DFT results

crystal, space group, system, functional, result
Nb2CP, P63/mmc, (10-11) surface, r2SCAN meta-GGA, specific surface energy 2.12 J/m2
cobalt rhodium iridium arsenide Co23Rh24IrAs24, Pm, -, r2SCAN meta-GGA, average volume per atom 13.0 A^3/atom
Fe2Pt3Al intermetallic, Cmmm, (132) surface, r2SCAN meta-GGA, specific surface energy 1.64 J/m2
Al2GeSe(110) slab, I-42d, -, band alignment in G0W0 (on r2SCAN's bands), IP (G0W0) 6.00 eV; G0W0 electron affinity 3.90 eV; CBM energy above the H⁺/H₂ redox level at pH 7 (G₀W₀) 0.13 eV; OER overpotential χ(O₂) supplied by the G₀W₀ valence band edge at pH 7 0.74 eV; G₀W₀ minimum band-edge margin for overall water splitting at neutral pH on the lowest-energy surface 0.13 eV
Zr5Si4, P41212, (111) surface, r2SCAN meta-GGA, specific surface energy 2.05 J/m2
lead tin selenide PbSnSe2, R-3m, -, r2SCAN+rVV10, elongation of the equilibrium crystal shape 1.01; flatness of the Wulff construction 1; area-averaged γ of the equilibrium crystal shape (ECS) 0.368 J/m2; E_form (5 nm NP) -0.467 eV atom⁻¹; particle sphericity from the Wulff construction 0.95
ilmenite NiTiO3, R-3, "neutral O vacancy, O-rich", r2SCAN meta-GGA, E_f 5.32 eV
palladium thallium phosphide Pd5TlP, P4/mmm, -, r2SCAN meta-GGA, density ρ 11.48 g/cm^3; atomisation energy per atom 4.16 eV atom⁻¹; Fermi-level density of states 0.146 per eV per atom